tetragonal BaAu₂O₄(112) covered by orthorhombic BaCl₂(100) was studied in r2SCAN+rVV10 with HSE06 band edges, where its valence-band offset (BaCl₂ minus BaAu₂O₄) equals -0.461 eV and its conduction-band offset (BaCl₂ minus BaAu₂O₄) equals 2.78 eV.

orthorhombic InGaN₂(010) [wurtzite (10-10)] covered by trigonal SiO₂(10-10) was studied in r2SCAN+rVV10 with HSE06 band edges, where its valence-band offset (SiO₂ minus InGaN₂) equals -2.70 eV and its conduction-band offset (SiO₂ minus InGaN₂) equals 3.57 eV.

Within r2SCAN+rVV10 with HSE06 band edges, trigonal SrSb₂O₆(11-20) covered by cubic CaF₂(110) is found to have a valence-band offset (CaF₂ minus SrSb₂O₆) of -1.89 eV and a conduction-band offset (CaF₂ minus SrSb₂O₆) of 2.74 eV.

monoclinic TaON(100) covered by cubic LiCl(100) was studied in r2SCAN+rVV10 with HSE06 band edges, where its valence-band offset (LiCl minus TaON) equals -1.23 eV and its conduction-band offset (LiCl minus TaON) equals 3.59 eV.

Within r2SCAN+rVV10 with HSE06 band edges, tetragonal CuGaSe₂(110) covered by rhombohedral RbNdO₂(10-14) (remark: 4f levels left out) is found to have a valence-band offset (RbNdO₂ minus CuGaSe₂) of -1.30 eV and a conduction-band offset (RbNdO₂ minus CuGaSe₂) of 2.12 eV.

Within r2SCAN+rVV10 with HSE06 band edges, orthorhombic PtO₂(010) covered by tetragonal ZnF₂(100), coincidence cell 3 is found to have a valence-band offset (ZnF₂ minus PtO₂) of -2.36 eV and a conduction-band offset (ZnF₂ minus PtO₂) of 1.68 eV.

orthorhombic SrSi₆N₈(010) covered by hexagonal WS₂(0001) was studied in r2SCAN+rVV10 with HSE06 band edges, where its valence-band offset (WS₂ minus SrSi₆N₈) equals 1.46 eV and its conduction-band offset (WS₂ minus SrSi₆N₈) equals -1.48 eV.

Within r2SCAN+rVV10 with HSE06 band edges, monoclinic HfSe₃(001) covered by cubic CaS(100) is found to have a valence-band offset (CaS minus HfSe₃) of 0.0156 eV and a conduction-band offset (CaS minus HfSe₃) of 2.58 eV.

Within r2SCAN+rVV10 with HSE06 band edges, cubic SiC₂N₄(111) covered by trigonal MgCl₂(0001) is found to have a valence-band offset (MgCl₂ minus SiC₂N₄) of -1.42 eV and a conduction-band offset (MgCl₂ minus SiC₂N₄) of 0.0145 eV.

Within r2SCAN+rVV10 with HSE06 band edges, Fm-3m LiF(100) on Pmc21 InGaN2(010) [wurtzite (10-10)], fit 2 is found to have a valence-band offset (LiF minus InGaN₂) of -4.57 eV and a conduction-band offset (LiF minus InGaN₂) of 5.68 eV.

cubic Lu₂O₃(100) covered by cubic BaS(100) was studied in r2SCAN+rVV10 with HSE06 band edges, where its valence-band offset (BaS minus Lu₂O₃) equals 1.53 eV and its conduction-band offset (BaS minus Lu₂O₃) equals -1.12 eV.

hexagonal BaNiO₃(10-10) covered by cubic SrCl₂(111) was studied in r2SCAN+rVV10 with HSE06 band edges, where its valence-band offset (SrCl₂ minus BaNiO₃) equals -2.86 eV and its conduction-band offset (SrCl₂ minus BaNiO₃) equals 0.588 eV.

Within r2SCAN+rVV10 with HSE06 band edges, orthorhombic Ca₃AsN(100) covered by cubic NaF(100) is found to have a valence-band offset (NaF minus Ca₃AsN) of -6.92 eV and a conduction-band offset (NaF minus Ca₃AsN) of 0.282 eV.

tetragonal AgTcO₄(001) covered by cubic LiCl(100) was studied in r2SCAN+rVV10 with HSE06 band edges, where its valence-band offset (LiCl minus AgTcO₄) equals -0.209 eV and its conduction-band offset (LiCl minus AgTcO₄) equals 5.17 eV.

Fm-3m KI(110) on P21/c HfO2(10-1) was studied in r2SCAN+rVV10 with HSE06 band edges, where its valence-band offset (KI minus HfO₂) equals 1.60 eV and its conduction-band offset (KI minus HfO₂) equals 0.646 eV.

tetragonal CuInS₂(101) covered by cubic SrCl₂(110) was studied in r2SCAN+rVV10 with HSE06 band edges, where its valence-band offset (SrCl₂ minus CuInS₂) equals -2.88 eV and its conduction-band offset (SrCl₂ minus CuInS₂) equals 2.58 eV.

orthorhombic GeAsSe(001) covered by orthorhombic CsCuO(100) was studied in r2SCAN+rVV10 with HSE06 band edges, where its valence-band offset (CsCuO minus GeAsSe) equals 1.40 eV and its conduction-band offset (CsCuO minus GeAsSe) equals 1.31 eV.

Within r2SCAN+rVV10 with HSE06 band edges, cubic TmN(100) covered by cubic KBr(100) (remark: 4f levels left out) is found to have a valence-band offset (KBr minus TmN) of -3.42 eV and a conduction-band offset (KBr minus TmN) of 1.16 eV.

Within r2SCAN+rVV10 with HSE06 band edges, cubic LaAlO₃(110) covered by monoclinic La₂Si₂O₇(011) is found to have a valence-band offset (La₂Si₂O₇ minus LaAlO₃) of -0.926 eV and a conduction-band offset (La₂Si₂O₇ minus LaAlO₃) of 1.15 eV.

Within r2SCAN+rVV10 with HSE06 band edges, orthorhombic Rb₂S₃(110) covered by cubic GeTe(111) is found to have a valence-band offset (GeTe minus Rb₂S₃) of 0.781 eV and a conduction-band offset (GeTe minus Rb₂S₃) of -1.33 eV.

Within r2SCAN+rVV10 with HSE06 band edges, TiO₂(101) [I4₁/amd] covered by trigonal SiO₂(10-10) is found to have a valence-band offset (SiO₂ minus TiO₂) of -0.342 eV and a conduction-band offset (SiO₂ minus TiO₂) of 3.93 eV.

tetragonal Ca₄Sb₂O(001) covered by tetragonal CaMoO₄(101) was studied in r2SCAN+rVV10 with HSE06 band edges, where its valence-band offset (CaMoO₄ minus Ca₄Sb₂O) equals -4.74 eV and its conduction-band offset (CaMoO₄ minus Ca₄Sb₂O) equals -1.28 eV.

Pnma YAlO3(001) on Pm-3m LaAlO3(110) was studied in r2SCAN+rVV10 with HSE06 band edges, where its valence-band offset (YAlO₃ minus LaAlO₃) equals -0.0622 eV and its conduction-band offset (YAlO₃ minus LaAlO₃) equals 2.42 eV.

trigonal PbSb₂O₆(11-20) covered by cubic CaF₂(110) was studied in r2SCAN+rVV10 with HSE06 band edges, where its valence-band offset (CaF₂ minus PbSb₂O₆) equals -2.97 eV and its conduction-band offset (CaF₂ minus PbSb₂O₆) equals 3.31 eV.

Within r2SCAN+rVV10 with HSE06 band edges, orthorhombic CaZrO₃(001) covered by cubic NaBr(110) is found to have a valence-band offset (NaBr minus CaZrO₃) of -0.465 eV and a conduction-band offset (NaBr minus CaZrO₃) of -0.760 eV.

tetragonal ScPO₄(110) covered by trigonal SiO₂(10-10) was studied in r2SCAN+rVV10 with HSE06 band edges, where its valence-band offset (SiO₂ minus ScPO₄) equals 0.511 eV and its conduction-band offset (SiO₂ minus ScPO₄) equals 1.67 eV.

cubic Cu₃TaS₄(110) covered by cubic CaF₂(110) was studied in r2SCAN+rVV10 with HSE06 band edges, where its valence-band offset (CaF₂ minus Cu₃TaS₄) equals -4.24 eV and its conduction-band offset (CaF₂ minus Cu₃TaS₄) equals 2.41 eV.

Within r2SCAN+rVV10 with HSE06 band edges, cubic GaN(111)A covered by trigonal CaMg₂N₂(0001), coincidence cell 2 is found to have a valence-band offset (CaMg₂N₂ minus GaN) of -0.206 eV and a conduction-band offset (CaMg₂N₂ minus GaN) of 0.0969 eV.

Within r2SCAN+rVV10 with HSE06 band edges, C2/c BiVO4(010) on Pnna GeAsSe(001) is found to have a valence-band offset (BiVO₄ minus GeAsSe) of -1.45 eV and a conduction-band offset (BiVO₄ minus GeAsSe) of -0.586 eV.

Fm-3m KF(100) on I4/mmm Ba2ZrO4(001) was studied in r2SCAN+rVV10 with HSE06 band edges, where its valence-band offset (KF minus Ba₂ZrO₄) equals -3.52 eV and its conduction-band offset (KF minus Ba₂ZrO₄) equals 0.269 eV.

Within r2SCAN+rVV10 with HSE06 band edges, Fm-3m ThO2(111) on R-3m Ba3Nb2O8(0001) is found to have a valence-band offset (ThO₂ minus Ba₃Nb₂O₈) of 0.561 eV and a conduction-band offset (ThO₂ minus Ba₃Nb₂O₈) of 0.402 eV.

Within r2SCAN+rVV10 with HSE06 band edges, hexagonal MoS₂(0001) covered by trigonal MgCl₂(0001) is found to have a valence-band offset (MgCl₂ minus MoS₂) of -3.28 eV and a conduction-band offset (MgCl₂ minus MoS₂) of 2.28 eV.